First-principles data

Task: estimate the B3LYP-D4/C-PCM with 12 explicit outer waters result for the aqueous species HfF(OH)<sub>5</sub>²⁻ (S = 0 state in an octahedral environment).
Answer: mean Hf–F bond distance 2.090 Å, mean bond length ⟨Hf–OH⟩ 2.109 Å, number of hydrogen bonds donated to outer-sphere water molecules 3 and number of solute–outer water hydrogen bonds with the solute as acceptor 11